DFT results

monoclinic Ga2Ag2STe3 in C2, under 4.5 GPa; rSCAN; theoretical E_g^dir: 1.186 eV
monoclinic CoPtCu10 intermetallic in C2/m; DFT-r2SCAN; net magnetic moment μ: 0.15 μ_B/atom
ZrRuAuZn in Pmmm; DFT-r2SCAN; electron-phonon coupling strength λ: 0.394; electronic mean free path at T = 300 K: 6.963 nm
BaCaOTe in P63mc; DFT-HSE06 (remark: without LO-TO splitting); highest Γ-point phonon frequency: 551 cm^-1
orthorhombic VKBrCl5 in Imm2; DFT-HSE06; ΔH_f: -1.27 eV/atom
rhombohedral CsPS2 in R-3m; MACE-MPA-0 (machine-learned potential); lowest ω_opt(Γ) (< 0 if imaginary): -172.8 cm^-1
tetragonal Sc2HfAlC (scandium hafnium aluminum carbide) in P4/mmm; DFT-PBEsol; single-crystal elastic constant C33: 317.9 GPa; single-crystal elastic constant C44: 88.44 GPa; direction-averaged Drude plasma frequency: 3.237 eV; bare in-plane plasma frequency ω_p,ab: 3.095 eV; c-axis Drude plasma frequency: 3.503 eV; (ρλ)_avg over directions: 20.13 10⁻¹⁶ Ω m²
cubic Y3GaN (yttrium gallium nitride) in Pm-3m, ε_[001] = +0.8%, uniaxial; DFT-HSE06; density of states within about 0.2 eV of the Fermi energy: 0.336 states/eV per atom; strain energy per atom: 0.767 meV/atom; axial stress under uniaxial loading (tensile positive): 1.443 GPa
trigonal Ba2SrS3 (barium strontium sulfide) in P-3m1; rev-vdW-DF2; single-crystal elastic constant C13: 31.41 GPa; single-crystal elastic constant C33: 75.32 GPa; single-crystal elastic constant C44: 37.83 GPa; isotropic Poisson ratio (VRH): 0.237; isotropic aggregate V_P: 4.578 km/s; speed of sound (shear waves, polycrystal): 2.688 km/s
tetragonal manganese aluminum (MnAl) in P4/mmm, under 15 GPa; HISS; net magnetic moment μ: 1.77 μ_B/atom
tetragonal Ni6Ga4AlIn intermetallic in I4/mmm; rMS-RPBEl (remark: doubtful: it includes the strain energy of another functional's geometry); ΔH_f: -0.39 eV/atom
D022 Ni3Mo; WC; density of states within about 0.2 eV of the Fermi energy: 0.742 states/eV per atom; average v_F: 3.123 10⁵ m/s
rhombohedral NbMo2CrO6 (niobium molybdenum chromium oxide) in R3, using the VMo2CrO6 cell parameters; PBEsol+DMFT; largest screened d-shell local moment in the paramagnetic phase: 0.525 μ_B; largest instantaneous d-electron local moment: 1.913 μ_B; quasiparticle mass renormalization: 1.387
monoclinic Li3CrMo2O6 (lithium chromium molybdenum oxide) in C2/m; DFT-HSE06 (remark: not the ground state; doubtful); net magnetic moment μ: 0.08 μ_B/atom
monoclinic TeSe2 in C2, uniaxially strained by +1.6% along [010], zero transverse strain; HSE06+D3; theoretical band gap: 1.61 eV
monoclinic SrAgO2 (strontium silver oxide) in C2/m, ε_[001] = +1.2%, uniaxial; DFT-r2SCAN; mean atomic volume: 15.5 Å^3/atom